Simulation summary

* F-43m InP(111)B on R-3c Al2O3(0001): r²SCAN+rVV10 interfacial work of separation 1.20 J/m², smallest cross-interface atomic separation 2.10 Å, interfacial dipole shift -0.20 eV
* cubic AlSb(110) covered by cubic VRh3(110): r²SCAN+rVV10 (remark: this method failed a lab check: work of separation) interfacial work of separation 3.51 J/m²
* Ru–AlGaN2(0001) interface: r²SCAN with HSE06 band edges (remark: this method failed its lab check) ΦBn 2.46 eV, ΦBp 1.72 eV
* orthorhombic Ca2Ga2O5(010) covered by tetragonal TiAl3(112): r²SCAN+rVV10 smallest cross-interface atomic separation 1.85 Å, interfacial dipole shift 0.68 eV
* ErSi–Si(100) interface, with interfacial C: r²SCAN with HSE06 band edges (remark: this method failed its lab check; 4f levels left out) ΦBn 0.43 eV, ΦBp 0.69 eV
* Fm-3m Co(110) on P21/m TiS3(001): r²SCAN+rVV10 (remark: this method failed a lab check: work of separation) interfacial work of separation 2.91 J/m²
* cubic CsAu(110)/cubic Ag3PO4(110) heterointerface: r²SCAN+rVV10 with HSE06 band edges Ev(CsAu) - Ev(Ag3PO4) 1.22 eV, Ec(CsAu) - Ec(Ag3PO4) 0.52 eV
* VNi3–c-BN(110) interface: r²SCAN with HSE06 band edges (remark: this method failed its lab check) ΦBn 3.02 eV, ΦBp 2.76 eV
* tetragonal ZnF2(101) covered by cubic NbIr3(111): r²SCAN+rVV10 smallest cross-interface atomic separation 2.06 Å, interfacial dipole shift -0.70 eV
* V3Si on AlN(0001): r²SCAN with HSE06 band edges (remark: this method failed its lab check) ΦBn 1.68 eV, ΦBp 3.93 eV
* LaPd5–Ge(100) interface: r²SCAN specific interfacial energy -0.53 J/m²
* tetragonal ZrSiO4(100)/tetragonal Bi2O2Te(101) heterointerface: r²SCAN+rVV10 with HSE06 band edges Ev(ZrSiO4) - Ev(Bi2O2Te) -3.47 eV
* hexagonal SrAg5(10-10) covered by tetragonal MnGa(101): r²SCAN+rVV10 interfacial work of separation 1.77 J/m², smallest cross-interface atomic separation 2.61 Å, ΔΦ (MnGa relative to SrAg5) 0.46 eV
* NiSi–In2AsP(110) interface: r²SCAN specific interfacial energy 1.17 J/m²
* tetragonal ZnSb2O6(100) covered by tetragonal Zr2Ni(211): r²SCAN+rVV10 smallest cross-interface atomic separation 1.95 Å, interfacial dipole shift -2.08 eV
* rhombohedral Ba2NF(10-14) covered by cubic BaNbO3(100): r²SCAN+rVV10 smallest cross-interface atomic separation 1.91 Å, interfacial dipole shift 1.41 eV
* amorphous SiO2/largely crystalline HfO2 stack with an Tb–Ti oxide layer, 75% Tb and 25% Ti: r²SCAN with HSE06's opening (remark: a learned potential made the glass; 4f levels left out) calculated band gap Eg of the slab 4.547 eV
* NbPd3–AlAs(001) interface: r²SCAN specific interfacial energy 0.40 J/m²
* hexagonal InN(10-10)/monoclinic SrBiO3(011) heterointerface: r²SCAN+rVV10 with HSE06 band edges Ev(InN) - Ev(SrBiO3) -0.16 eV, Ec(InN) - Ec(SrBiO3) -0.56 eV
* interface between Cu(001) and WSi2(101): r²SCAN+rVV10 interfacial work of separation 3.25 J/m², work of adhesion Wad (at most 2γ_metal) 3.25 J/m², Young's contact angle 53 degrees, interfacial distance 1.73 Å
* largely disordered La3Ta gate on a-ZrO2: r²SCAN (remark: a learned potential made the glass) work function of the separated electrode 2.805 eV, unrelaxed W_sep 4.120 J/m²
* Ca–GaSb(110) interface: r²SCAN specific interfacial energy -2.70 J/m²
* ScNiSi–ZnO(0001) interface: r²SCAN specific interfacial energy -2.80 J/m²
* As_Si substitutional impurity at the Ti5Si3(10-11)∥Si(001) interface, 1.69·10¹⁴ at./cm²: HSE06 (remark: another sort of site lies lower; an idealized interface; the same calculation in r2SCAN failed its lab check) n-type Schottky barrier height 0.17 eV, ΦBp 0.98 eV
* rhombohedral Ge4As2Te7(0001)/orthorhombic YScO3(110) heterointerface: r²SCAN+rVV10 with HSE06 band edges Ev(Ge4As2Te7) - Ev(YScO3) 1.91 eV
* S_Si substitutional impurity at the NiSi(101)∥Si(111) interface, 1.95·10¹⁴ at./cm²: r²SCAN (remark: an idealized interface; this method failed its lab check) substitutional impurity energy on the silicon site in the bulk region of NiSi, referenced to the principal interface site 2.50 eV
* interface between Au(111) and AlN(10−10): r²SCAN+rVV10 with HSE06 band edges ΦBn 3.33 eV
* cubic CdSe(110)/cubic CuI(110) heterointerface: r²SCAN+rVV10 with HSE06 band edges (remark: not checked against measurements) Ev(CdSe) - Ev(CuI) -0.62 eV, Ec(CdSe) - Ec(CuI) -1.79 eV
* Zn(0001) on SnO2(101) (rutile structure): r²SCAN+rVV10 with HSE06 band edges ΦBn -0.30 eV
* cubic Y3Al5O12(110)/cubic KZnF3(110) heterointerface: r²SCAN+rVV10 with HSE06 band edges Ev(Y3Al5O12) - Ev(KZnF3) 1.43 eV, Ec(Y3Al5O12) - Ec(KZnF3) 1.30 eV
* TaN on BeTe(110): r²SCAN with HSE06 band edges (remark: this method failed a lab check: a barrier's change between two contacts on one III–V crystal; this method failed a lab check: a barrier's change between two nitrides or other such compounds on Si or Ge) ΦBn 1.99 eV, ΦBp 0.42 eV
* Au(111) on Sr-ended SrSnO3(010) (orthorhombic perovskite structure): r²SCAN+rVV10 interfacial distance 2.76 Å